Calculated properties

Formula; Space group; Functional; Result
trigonal CaAg2Se2; P-3m1, trigonal; DFT-r2SCAN; conduction-band effective mass 0.16 m₀
tetragonal MnNi2ZnN; P4/mmm, tetragonal; DFT-r2SCAN; "reflection dip wavelength λ_dip 510 nm; R_min at the reflectivity dip 39 %"
HfTa2P; Cmcm; DFT-r2SCAN; "plasma frequency 3.99 eV; Fermi-surface rms average of vF 5.25 ×10⁵ m/s; ρ0λ product 17.2 ×10⁻¹⁶ Ω m²; lowest plasma frequency ωp 3.78 eV; maximum plasma energy ħω_p 4.23 eV; figure of merit ρλ along the optimal transport axis 16.7 ×10⁻¹⁶ Ω m²"
rhombohedral Pb2YUS6; R3, rhombohedral; r²SCAN+rVV10; "shortest U–S distance 2.61 Å; shortest Y–S distance 2.69 Å; shortest Pb–S distance 2.94 Å"